First-principles data

aminated monoclinic HfO2(001), with 3.8 bridging NH2 and 3.8 bridging OH per nm², reaction N-H* + AlMe3 → N-AlMe2* + CH4 (first ligand exchange), 1.06 nm² cell; transition-state theory on rev-vdW-DF2//r2SCAN+rVV10 (remark: r2SCAN+rVV10 missed its lab check on barriers); log10 of the rate of crossing the barrier in s⁻¹ (from the gas at 1 Torr, per free site, 300 °C): 3.0; log10 of the rate of crossing the barrier in s⁻¹ (from the gas at 1 Torr, per free site, 400 °C): 2.5; log10 of the rate constant of crossing the barrier in s⁻¹ (from the adsorbed state, 100 °C): 1.0; log10 of the rate constant of crossing the barrier in s⁻¹ (from the adsorbed state, 200 °C): 3.5; log10 of the rate constant of crossing the barrier in s⁻¹ (from the adsorbed state, 300 °C): 5.2; log10 of the rate constant of crossing the barrier in s⁻¹ (from the adsorbed state, 400 °C): 6.3
second transition state for Al–P bond cleavage in AlCl₂(H₂O)-PH₂ (AlP cluster model) by HF in aqueous solution, 3 further explicit waters, etchant at 1 mol/L, a path on which the metal first binds the new group; at this point: Al-F forms and H transfer; ωB97M-V/SMD//B3LYP-D4; Al-P Wiberg bond order (bond to the leaving group): 0.51; intrinsic atomic orbital charge on the central Al: 1.08 e; intrinsic atomic orbital charge on the leaving P: 0.24 e; Al-F Wiberg bond order (forming bond): 0.12
uncovered (111) face of aluminum, adsorbed product of the step SiH3(NiPr2) → SiH3* + NiPr2*, areal coverage of 0.91 per square nanometer; r2SCAN on r2SCAN+rVV10 geometries (remark: the product may have lower forms); work function with the adsorbate: 4.04 eV
Ga-Zn-O in the amorphous phase (Ga:Zn at. ratio 1:5), O atom (neighbours Zn at 1.95 Å (which has 4 O), Zn at 1.97 Å (4 O), Zn at 1.98 Å (4 O), Zn at 1.99 Å (4 O)), quenched structure 4, no defects; HSE06 ΔSCF on r2SCAN geometries (remark: not checked against measurements; a learned potential made the glass); core-level O 1s binding-energy shift (relative to its element's mean in the defect-free film): -0.08 eV
Si(110) surface with all other surface sites capped by H, reaction SiH3Cl(g) → SiH2Cl* + H* (dissociative adsorption) at two top atoms that face each other across a trough (bare Si and bare Si), 1.25 nm² slab cell; transition-state theory on rev-vdW-DF2//r2SCAN+rVV10 (remark: r2SCAN+rVV10 missed its lab check on barriers); log10 of the rate of crossing the barrier in s⁻¹ (from the gas at 1 Torr, per free site, 400 °C): 3.6; log10 of the rate of crossing the barrier in s⁻¹ (from the gas at 1 Torr, per free site, 600 °C): 3.4; log10 of the rate of crossing the barrier in s⁻¹ (from the gas at 1 Torr, per free site, 800 °C): 3.3; log10 of the rate of crossing the barrier in s⁻¹ (from the gas at 1 Torr, per free site, 1000 °C): 3.3
reaction SiH3CH3* → CH3* + SiH3* on Si-terminated TaSi2(10-12) precovered with 7.9 CH3 per nm², simulation cell of 1.53 nm² in the surface plane; harmonic transition-state theory on rev-vdW-DF2 (remark: this method missed its lab check on clean surfaces' barriers; the surface itself rearranges; the layer rearranges into a lower form than its reference; an adsorbed state may be short-lived; the layer has a lower arrangement that the search missed; the barrier may be too high, as the path starts above the reactants' lowest state; counts from the reactant's rearranged layer; the top may be too high, as its layer is in a higher form than the reactant's; further bonds break past the saddle); log10 of the forward rate constant in s⁻¹ (200 °C): -10.2; log10 of the forward rate constant in s⁻¹ (300 °C): -6.2; log10 of the forward rate constant in s⁻¹ (400 °C): -3.4
ScI₃ adsorbate on the Al₃Sc(111) slab with mixed Al–Sc termination and a pre-existing adlayer of 5.2 C₂H₅ units per nm², simulation cell of 1.16 nm² in the surface plane; optB88-vdW//rev-vdW-DF2 (remark: the same calculation in rev-vdW-DF2 missed its lab check on clean surfaces); adsorption energy (negative if bound): -1.59 eV
Si0.5Ge0.5(100), with OH on each dimer's Si and H on its Ge, on alternate sides of the row, O atom (in O3Ru; bonded to Ru) of reacted RuO4 (split into O2Ru (on Ge and Si), O (on Si) and O (on Ge and Si)), coverage 0.82 per nm²; r2SCAN on r2SCAN+rVV10 geometries (remark: one random arrangement of the alloy; other products may be lower; less sure, as electrons probably drifted into a level that the hole pulls down); Bader charge of O (with the core hole, counting its charge): -0.47 e; adsorbate's gain of Bader electrons with the core hole (which overstates the charge transfer): 0.72
theta-Al2O3 (C2/m), Hf on Al's site next to a vacancy of Al, charge +1, spin 3/2, on the Al site with 4 O at a mean 1.77 Å and the Al site with 4 O at a mean 1.77 Å, about Cs symmetry, nucleus: Al with 6 O at 1.87 to 2.00 Å, 1.89 Å from the atom with the most spin, mean of 2 alike; HSE06 hybrid DFT (remark: the ground state is unsure; the isotropic part lacks core polarization); principal ²⁷Al hyperfine value (smallest in size): -6.66 MHz; principal ²⁷Al hyperfine value (middle in size): -7.62 MHz; principal ²⁷Al hyperfine value (largest in size): -7.94 MHz
2H-aluminium nitride, nitrogen-site sulfur next to nitrogen-site sulfur, charge -1, spin 1/2, about Cs symmetry, nucleus: Al with 4 N at 1.89 to 1.91 Å, 2.64 Å from the atom with the most spin, mean of 2 alike; r2SCAN on HSE06 geometries (remark: the isotropic part lacks core polarization); isotropic ²⁷Al hyperfine coupling a: 6.51 MHz; axial ²⁷Al hyperfine coupling b (A∥ = a + 2b): 8.96 MHz
elementary step CH₃CH₂OH* → CH₂CH₂OH* + H* on CH₂CHCH₂-covered Mo(110) with 2.7 preadsorbed CH₂CHCH₂ per nm², simulation cell of 1.12 nm² in the surface plane; harmonic transition-state theory on RPBE//rev-vdW-DF2 (remark: any barrier to entering the layer is left out); log10 of the reaction probability per collision from the gas (300 °C, if the layer doesn't block it): -14.0
a-In–Ga–Zn–O with cation ratio In:Ga:Zn = 2:1:3, O atom (of those within 4 Å) whose 1s level changes most at an O vacancy (charge 0); r2SCAN with a full core hole (remark: such values missed their lab check; a learned potential made the glass; some sites may ionize in a larger cell; some sites include a lasting rearrangement of the glass); centroid of the O K-edge absorption (over 528 to 548 eV, with 1 eV broadening, calibrated to ZnO's measured peak, mean over the 4 sites where it's bonded to 2 In and 2 Zn): 538.32 eV; centroid of the O K-edge absorption (over 528 to 548 eV, with 1 eV broadening, calibrated to ZnO's measured peak, mean over the 5 sites where it's bonded to 1 In, 1 Ga and 2 Zn): 538.57 eV; shift of the onset of the O K-edge absorption (relative to the same atom without the defect, mean over 27 sites): -0.35 eV; shift of the onset of the O K-edge absorption (relative to the same atom without the defect, lowest of 27 sites): -1.20 eV; shift of the onset of the O K-edge absorption (relative to the same atom without the defect, highest of 27 sites): 0.14 eV; scatter (1σ) of the shift of the onset of the O K-edge absorption (over 27 sites): 0.28 eV
a regular O atom near the interface of SiO2 on the polar faces of 4H-SiC, 0.9 Å into the amorphous SiO2 from interface 1, the Si face, (0001), of 4H-SiC against SiO2, total charge +1, reaction: H in a bond of the channel → H on the interface's O; r2SCAN + transition-state theory with a kT/h prefactor (remark: one path at one site in one model; the reactants have a lower arrangement; not checked against measurements); log10 of the zero-point-corrected forward rate per second (at 125 °C): 8.2; log10 of the zero-point-corrected forward rate per second (at 400 °C): 10.4
4H-SiC (P63mc), F on C's site next to vanadium (V, which isn't a vacancy) on Si's site, 4H polytype, charge +1, spin 3/2, on the hexagonal site of C and the quasi-cubic site of Si, about C1 symmetry, nucleus: Si with 3 C at 1.85 to 1.87 Å, 3.16 Å from the atom with the most spin; r2SCAN on HSE06 geometries (remark: this charge is never the stable one; a state with opposed spins is lower; the ground state is unsure); net spin on the atom (in its Voronoi cell): 0.432 electrons
antipolar orthorhombic (Pbca) Hf0.5Zr0.5O2 with Be on 3.12% of the cation sites and compensating vacancies on 1.56% of the O sites, clamped to the polar phase's (111) plane at 0% biaxial strain, in its own lowest orientation, one quasi-random Zr16Hf15BeO63 cell; r2SCAN+rVV10; effective coordination number of O: 3.3; mean bond length of O: 2.111 Å
the reaction CH3OH* → CH3* + OH* on Co/Si-terminated CoSi2(110); r2SCAN+rVV10//rev-vdW-DF2 (remark: the same calculation in rev-vdW-DF2 missed its lab check); activation barrier from the adsorbed reactant: 1.11 eV; energy of the transition state relative to the gas-phase reactant: 0.32 eV
CO on alpha-cristobalite SiO₂(101) bearing 4.9 surface NH₂ groups per nm², molecularly adsorbed at 0.61 per nm²; r2SCAN+rVV10 (remark: the surface is metastable, as it has a lower form; at best metastable, as a reacted form is lower in r2SCAN+rVV10); shortest nonbonded distance from adsorbate C to surface H: 2.50 Å; largest change in C-O bond length on adsorption: 0.000 Å
the reaction AlH3(N(CH3)3)* → AlH2(N(CH3)3)* + H* on Al-terminated RuAl(100) precovered with 5.6 Cl per nm², 1.07 nm² cell; harmonic transition-state theory on rev-vdW-DF2 (remark: this method missed its lab check on clean surfaces' barriers; the search may have missed a lower arrangement of the layer; may be too fast, as any rise to the separated fragments isn't counted); log10 of the forward rate constant in s⁻¹ (200 °C): 6.3; log10 of the forward rate constant in s⁻¹ (300 °C): 7.4; log10 of the forward rate constant in s⁻¹ (400 °C): 8.2
water attack facilitated by H₂SO₄(aq) on the SiN_x model cluster SiF₃-NHSiH₃ with rupture of the Si–N bond, 3 additional explicit water molecules, 1 M preassociated etchant, associative pathway; ωB97M-V/C-PCM//B3LYP-D4 (remark: this method missed its lab check); Gibbs energy of the first intermediate relative to the separated reactants (adduct, 25 °C): 51.6 kJ/mol; Gibbs energy of the second transition state relative to the separated reactants (H transfer, 25 °C): 47.1 kJ/mol; Gibbs energy of the second intermediate relative to the separated reactants (adduct, 25 °C): -5.7 kJ/mol; Gibbs energy of the third transition state relative to the separated reactants (Si-O forms and H transfer, 25 °C): 19.6 kJ/mol; Gibbs energy of the third intermediate relative to the separated reactants (adduct, 25 °C): -21.0 kJ/mol
amorphous sp²-bonded BN, reaction B-N + H2S → B-SH + H-N of one molecule with one B-N bond, at one 1.41 Å bond picked for a low transition state, with the attacked B bonded to 3 N, and the leaving N to 3 B at angles of 112° and 123° to the bond; r2SCAN+rVV10 (remark: not checked against measurements; the glass is a bond-switching model); energy of the molecule beside the bond before it reacts (relative to the free gas and the empty glass): -0.51 eV
β-Si3N4 (P63/m), C on Si's site next to Ti on Si's site, charge +1, spin 1/2, about C1 symmetry, nucleus: Si with 4 N at 1.72 to 1.73 Å, 1.72 Å from the atom with the most spin, the lower in isotropic coupling's size of 2 such; PBEsol on HSE06 geometries; net spin on the atom (in its Voronoi cell): 0.011 electrons
transition state for conversion of Ru(OH)₂F₃ and H₂O into Ru(OH)₃F₂ and HF by homogeneous vapor-phase protonolysis, reaction path with spin multiplicity 2; ωB97X-D3(BJ); magnitude of the imaginary frequency: 770 cm-1; total Hirshfeld charge on the first reactant's atoms: -0.08 e; net spin population on the first reactant's atoms: 1.00
Cp–SiH₂ bond breaking, cyclo[CH(SiH₂)CHCHCHCH]* → (Cp)* + SiH₂*, on Mo/Si-terminated tetragonal MoSi₂ (110); harmonic transition-state theory on r2SCAN+rVV10//rev-vdW-DF2 (remark: the same calculation in rev-vdW-DF2 missed its lab check on barriers); log10 of the forward rate constant in s⁻¹ (200 °C): 5.4; log10 of the forward rate constant in s⁻¹ (300 °C): 6.9; log10 of the forward rate constant in s⁻¹ (400 °C): 7.9; log10 of the backward rate constant in s⁻¹ (300 °C, per site at unit coverages): 6.9
decomposition of Si₃H₈* to SiH₃SiHSiH₃* + H* on Ru/Si-terminated RuSi(110) in the CsCl structure type, preloaded with 7.2 Cl/nm², simulation cell of 0.97 nm² in the surface plane; optB88-vdW//rev-vdW-DF2 (remark: not checked against measurements; the surface itself rearranges; the layer rearranges into a higher form than its reference, and a lower one may exist; it may split as it lands; an adsorbate has partly split; an adsorbed state may be short-lived); reaction energy (each species adsorbed separately): 0.21 eV